VTe2 (P-6m2), neutral Te vacancy (site 1 of 4), 36-atom cell / rVV10 / density of electronic states g(E) within roughly 0.4 eV on either side of the Fermi level: 0.614 states/eV per atom / spin polarisation near the Fermi level: -1.22 % / total spin magnetic moment of the cell: 13.23 Bohr magnetons / maximum spin magnetic moment on a single atom: 1.748 Bohr magnetons
Ni₄W (C2/m) / GGA-PBEsol / density of electronic states g(E) within roughly 0.4 eV on either side of the Fermi level: 1.009 states/eV per atom
PtIrSi₄ (Fddd) / BEEF-vdW / density of electronic states g(E) within roughly 0.4 eV on either side of the Fermi level: 0.211 states/eV per atom
Ni₂Pd₃Co₂ (R3m), copper replacing cobalt (Cu_Co) (next to 6 Co and 6 Pd), with 25% copper / rev-vdW-DF2 / density of electronic states g(E) within roughly 0.4 eV on either side of the Fermi level: 1.228 states/eV per atom / spin polarisation near the Fermi level: -54.74 % / total spin magnetic moment of the cell: 9.424 Bohr magnetons / maximum spin magnetic moment on a single atom: 1.892 Bohr magnetons
MoW₆Nb (Cmmm), chromium replacing tungsten (Cr_W) (site 2 of 3), substituted fraction x = 1/24 / HSE / density of electronic states g(E) within roughly 0.4 eV on either side of the Fermi level: 0.327 states/eV per atom
In₃NPSb (Cm), neutral phosphorus antisite on the nitrogen site (P_N) (site 2 of 2), calculated in a cell of 36 atoms / HISS / density of electronic states g(E) within roughly 0.4 eV on either side of the Fermi level: 0.074 states/eV per atom
Al₄Ni₂CoTi (P4/mmm), neutral cobalt antisite on the aluminum site (Co_Al), calculated in a cell of 32 atoms / r2SCAN+rVV10 / density of electronic states g(E) within roughly 0.4 eV on either side of the Fermi level: 0.558 states/eV per atom
Sc₃Si₅ (P31m) / r²SCAN / density of electronic states g(E) within roughly 0.4 eV on either side of the Fermi level: 0.346 states/eV per atom
SnSi3C2Ge2 (Fmm2), neutral Ge-on-Sn antisite, 32-atom cell / rev-vdW-DF2 (remark: doubtful: the cells may differ in a second way, such as a distortion that only some of them made, so their differences needn't come from the stated change) / density of electronic states g(E) within roughly 0.4 eV on either side of the Fermi level: 0.208 states/eV per atom
AlGa₄N₄P (Imm2) / r²SCAN / density of electronic states g(E) within roughly 0.4 eV on either side of the Fermi level: 0.041 states/eV per atom
HfTi7N4 (Imm2) / vdW-DF-C09 / density of electronic states g(E) within roughly 0.4 eV on either side of the Fermi level: 0.505 states/eV per atom
Zr2InN (P63/mmc) / r2SCAN+SOC / density of electronic states g(E) within roughly 0.4 eV on either side of the Fermi level: 0.390 states/eV per atom